We ran GGA-PBE on a (11-20)-oriented trigonal Sc2GaAlN4 surface [P3m1] (8.3 Å film) and found that its ionization potential is 4.17 eV.
We ran rVV10 on Sb on the Te site (site 4 of 5) in monoclinic W2Mo2Te5SSe2 [Cm] (1 in 10) (remark: doubtful) and found that its net magnetic moment of the simulation cell (spin only) is 0.360 μB and its maximum atom-resolved spin moment is 0.050 μB.
When a neutral P vacancy in tetragonal Mg4P2Se [P4/mmm] (28-atom cell) is calculated with GGA-PBE, the N(E) within ~0.4 eV of EF is 0.239 states/eV per atom.
When a 2D sheet of 3R-niobium(IV) sulfide (2 layers) is calculated with LDA, the N(E) within ~0.2 eV of EF is 0.837 states/eV per atom.